Calculated properties

HSE06-D3//r2SCAN+rVV10 predicts that dicobalt hexacarbonyl tert-butylacetylene adsorbed on Si(100)-(2×1), with one Cl on each dimer atom (molecular adsorption, coverage 0.42 nm⁻²) (remark: not checked against measurements) has an adsorption energy (negative if bound) of -0.67 eV.
optB88-vdW//r2SCAN+rVV10 gives (benzene)(1,3-cyclohexadiene)ruthenium adsorbed on amorphous TiO$_{2}$ with 4.1 OH/nm² (1.46 nm² supercell) (remark: not checked against measurements; one patch of a glass that a learned potential made) a molecular adsorption energy (negative if bound) of -1.28 eV.
harmonic transition-state theory on optB88-vdW//rev-vdW-DF2 predicts that the reaction Ru(CH2CHCHCH2)(PhEt)* → Ru(CH2CHCHCH)(PhEt)* + H* on Ru(10-15) (PhEt: ethylbenzene) (remark: the same calculation in rev-vdW-DF2 missed its lab check on barriers) has a log10 of the forward rate constant in s⁻¹ (200 °C) of 5.0, a log10 of the forward rate constant in s⁻¹ (300 °C) of 6.3, a log10 of the forward rate constant in s⁻¹ (400 °C) of 7.2, a log10 of the backward rate constant in s⁻¹ (300 °C, per site at unit coverages) of -6.1 and a log10 of the reaction probability per collision from the gas (300 °C) of 0.0.
r2SCAN + a Boltzmann size-effect model gives L12 TaIr$_{3}$ (No. 221) (single-crystalline, (111) top surface, I ∥ [10$\bar{1}$], specularity parameter p = 0 at all surfaces) (remark: not checked against measurements; its bulk resistivity comes from a calculation that missed its lab check) a thin-film resistivity at 295 K (5 nm thick) of 20.8 μΩ cm, a thin-film resistivity at 295 K (10 nm thick) of 14.8 μΩ cm and a thin-film resistivity at 295 K (20 nm thick) of 11.4 μΩ cm.
r2SCAN on r2SCAN+rVV10 geometries gives a surface Ti atom (bonded to 5 N, and to Cl of the adsorbate; 0.1 Å below the adsorbate-free surface's top heavy atom; one of 3 alike) beside reacted SiHCl3 (split into Cl2HSi (on Ti) and Cl (on Ti)) on clean TiN(100) (coverage 0.86 × 10¹⁴ cm⁻²) (remark: other products may be lower) a Bader charge of Ti (ground state) of 1.87 e, a Bader charge of Ti (with the core hole, counting its charge) of 1.49 e and a range of the initial-state Ti 2p3/2 shifts over the like atoms (highest less lowest) of 0.32 eV.
HSE06 on r2SCAN geometries gives an O atom (bonded to 2 In, 1 Ga and 1 Zn; 2.87 Å from the defect) (the higher in coupling of 2 such) at an O vacancy holding one H (charge +1; as H on metal; the missing O was bonded to 2 In and 1 Ga; nearest metals Ga at 1.9 Å, In at 2.0 Å, In at 2.4 Å, Ga at 3.3 Å and Zn at 3.4 Å) in amorphous InGaZnO$_{4}$ generated with a cooling rate of 3 K/ps (remark: such values missed their lab check; a learned potential made the glass; the sign means little, as η is near 1) a quadrupole coupling C_Q of ¹⁷O of 2.50 MHz.
r2SCAN predicts that an Cu atom inserted into amorphous ZrO$_{2}$ (charge state q = +2, lowest-energy site per supercell, averaged over supercells) (remark: a learned potential made the glass) has a Bader charge of Cu of 1.16 e and a net spin moment of 1 μB.
PBEsol on r2SCAN+rVV10 geometries gives an orthorhombic (Pca2_1) HfO$_{2}$(001) ferroelectric capacitor with Ir(111) electrodes at zero bias (8 cation layers, mismatch taken up by straining the fcc Ir, abrupt interfaces, no domain walls, P = 0 taken at cubic fluorite) (remark: the same calculation in HSE06 missed its lab check; the electrode is strained by up to 6.4%) an electron barrier (interface that the polarization points away from) of 2.53 eV, an electron barrier (interface that the polarization points toward) of 2.58 eV, a hole barrier (interface that the polarization points away from) of 1.85 eV and a hole barrier (interface that the polarization points toward) of 1.81 eV.
optB86b-vdW predicts that monolayer WS2 on a polar monolayer of α-In2Se3-type Al2Se3 (2×2 on √3×√3 cells, rotated by 30°, the polar layer strained to fit, the polar layer's dipole away from WS2, which lies on its sixfold side) (remark: not checked against measurements) has a valence band maximum relative to the vacuum above of -5.892 eV and a conduction band minimum relative to the vacuum above of -4.928 eV.
r2SCAN predicts that B at the Σ3(112)[1$\bar{1}$0] symmetric tilt GB in fcc Rh (solute in interstitial positions, 5.65 per nm² of boundary area) has a shortest B-Rh distance of 2.09 Å, a Bader charge of the B solute of 0.22 e and an expansion normal to the boundary, relative to the clean one of 0.23 Å.
RPBE//r2SCAN+rVV10 gives the reaction Si-H* + SiMe3(NMe2) → Si-SiMe3* + HNMe2 (ligand exchange on a hydrogen-ended surface) on 4H-SiC(0001), with one H on each top Si atom (0.98 nm² surface cell) (remark: not checked against measurements; on the hexagonally stacked one of this polytype's two terraces) an adsorption energy before reaction (negative if bound) of 0.24 eV, a reaction energy (from the separated reactants to the separated products) of 1.22 eV, a reaction energy (from the separated reactants to the adsorbed products, before desorption) of 1.46 eV and a desorption energy of the gaseous product of -0.24 eV.
PBE0-D3(BJ)//ωB97X-D3(BJ) gives the gas-phase dissociative ionization e⁻ + NiCl2(py) → NiCl2 + pyridine⁺ + 2 e⁻ (py: pyridine) (remark: not checked against measurements) a thermochemical threshold energy at 0 K of 10.34 eV.
BEEF-vdW on rev-vdW-DF2 geometries predicts that an ordered monolayer of the thiol C8H18S (R-SH → RS* + ½ H2, R = octyl) on pristine Ta(110) (2-molecule cell, 3.72 molecules/nm²) (remark: not checked against measurements) has a reaction energy per molecule (from the uncoated surface and the gas, negative if favourable) of -3.02 eV and a work function of the uncoated surface of 5.01 eV.
LDA gives vacancy-compensated Ga-doped Hf$_{0.75}$Zr$_{0.25}$O$_{2}$ (monoclinic, P21/c) with 6.25% Ga on cation sites and 1.56% vacancies on O sites (fully relaxed, single Hf$_{23}$Zr$_{7}$Ga$_{2}$O$_{63}$ SQS) (remark: not checked against measurements) a mean optical permittivity of 5.00.
B2GP-PLYP-D3(BJ)//ωB97X-D3(BJ) predicts that the gas-phase dissociative electron attachment e⁻ + GeMe2(NH2)2 → GeMe(NH2)2 + CH3⁻ (remark: not checked against measurements) has a thermochemical threshold energy at 0 K of 3.34 eV.
PBEsol gives scandium-doped wurtzite GaN (25% of cation sites) ((0001) film with ε$_{xx}$ = ε$_{yy}$ = 0% in the film plane, one Ga$_{36}$Sc$_{12}$N$_{48}$ SQS supercell, all dipoles reversed together via the layered hexagonal structure) a spontaneous polarization (half the charge switched along c) of 121.5 μC/cm².